Simulation summary

With DFT (PBEsol), we obtain for cubic MgAgZnGe (space group F-43m) (keeping the MgAgZnSn lattice) a mean distance to the nearest neighbour of 2.922 Å and a mean distance from the Ge site to its 8 nearest neighbours of 2.922 Å.
Calculations on monoclinic Na4AuBiS4 (space group C2/m) with PET-MAD-S 1.6 (machine-learned potential) yield a volume of 24.5 Å³ per atom.
Calculations on tetragonal YBaCuRuO5 (space group P4mm) (biaxial ε∥ = -0.8%, (001) plane) with DFT (PBEsol) yield a calculated band gap of 0.00 eV.
With PET-OMat-S (machine-learned potential), we obtain for rhombohedral PtAl (space group R-3m) a shear modulus (Hill average) of 35.94 GPa, a Young's modulus (Hill average) of 100.4 GPa, an energy relative to the P213 structure of 282.1 meV/atom, a Poisson's ratio (Hill average) of 0.397, a longitudinal speed of sound in a polycrystal of 4.170 km/s and a transverse speed of sound in a polycrystal of 1.722 km/s.
With HSE06@PBE, we obtain for orthorhombic SnSi2O6 (space group C222) a calculated band gap of 5.15 eV.
With MACE-MPA-0 (machine-learned potential), we obtain for a freestanding sheet of VNbS4 (-1% uniaxial strain along the shortest lattice vector) an energy relative to the unstrained cell of 0.950 meV/atom and a uniaxial stress, positive in tension of -1.004 N/m.
Calculations on orthorhombic ZnHgH3F (space group Amm2) with PBE+D3 yield a hole mass (harmonic mean over directions) of 0.493 m_e.
With DFT (r2SCAN), we obtain for a freestanding sheet of H4MgCdO4 (biaxial strain ε∥ = +1%) a mean electron mass of 0.54 electron masses.
With CHGNet 0.3.0 (machine-learned potential), we obtain for trigonal Ba2TiNbS6 (space group P-3m1) (uniaxially strained by -1.6% along [1-100]) (remark: doubtful: this method may have relaxed the cell to another structure than the given one) an energy relative to the unstrained cell of -2.549 meV/atom and a uniaxial stress, positive in tension of -0.650 GPa.
Calculations on CoNi4Si10 (space group Immm) (-2.4% biaxial strain in the (001) plane) with DFT (PBEsol) yield a volume of 12.5 Å³ per atom.
Calculations on orthorhombic HfTa3Si4 (space group Pmm2) with DFT (r2SCAN) yield a density of states within about 0.2 eV of the Fermi level of 0.397 states/eV per atom.
Calculations on a freestanding sheet of ZrSe2 with rev-vdW-DF2 (remark: doubtful: it includes the strain energy of another functional's geometry) yield an energy of formation of -1.27 eV per atom.
With DFT (PBEsol), we obtain for a freestanding sheet of AuBr (in-plane uniaxial ε = +1.5%, ⊥ shortest lattice translation) a lattice constant a of 5.811 Å, a lattice constant b of 5.889 Å and a height between the outermost atoms of 4.040 Å.
Calculations on SbO2 (space group I41/amd) with PBE+D3 yield a density of states within about 0.2 eV of the Fermi level of 0.236 states/eV per atom.
Calculations on Ta3Nb5N8 (space group P3m1) (-2.4% biaxial strain in the (0001) plane) with DFT (PBEsol) yield a volume of 10.2 Å³ per atom.
With DFT (PBEsol), we obtain for monoclinic Ag5CuSn2 (space group P21/m) (uniaxially strained by -1.2% along [001]) a lattice constant a of 7.793 Å, a lattice constant b of 4.696 Å, a lattice constant c of 7.700 Å, a density of 10.01 g/cm³, a mean distance to the nearest neighbour of 2.840 Å and a shortest distance from Ag to its first shell of neighbours of 2.833 Å.
With DFT (PBEsol), we obtain for monoclinic In2Ga3AlAs6 (space group Cm) (biaxial ε∥ = +1.5%, (001) plane) (remark: doubtful: the gap is so narrow that the bands may be crossed or inverted) a calculated smallest direct gap of 0.033 eV.
With DFT (PBEsol), we obtain for tetragonal HfSnSi2O8 (space group I-4m2) (uniaxially strained by -1.5% along [001]) a volume of 10.8 Å³ per atom.
Experimentally, unstrained AlP (F-43m) has a band gap of 2.52 eV. With PBEsol+D3, we obtain for zinc-blende AlP (space group F-43m) (+1.6% strain along [110], no Poisson relaxation) a calculated band gap of 1.34 eV.
Calculations on monoclinic HgZn7S6Se2 (space group Cm) with DFT (LDA) yield a hole mass (harmonic mean over directions) of 0.343 m_e.
Calculations on monoclinic Al4As3Sb (space group Cm) with DFT (PBEsol) yield a bulk modulus of 66 GPa.
With PET-OMAD-S (machine-learned potential), we obtain for Ta2W3Ge5Si5 (space group Cm) (-3.6% uniaxial strain along [010]) a volume of 14.2 Å³ per atom.
Calculations on rhombohedral Y3Sc3InN7 (space group R3m) (uniaxially strained by -1.5% along [0001]) with PET-OMat-S (machine-learned potential) yield an energy relative to the unstrained cell of 2.858 meV/atom and a uniaxial stress, positive in tension of -4.569 GPa.
Calculations on Mg2SO (space group P4/mmm) (+0.5% biaxial strain in the (001) plane) with DFT (PBE) yield a volume of 14.2 Å³ per atom.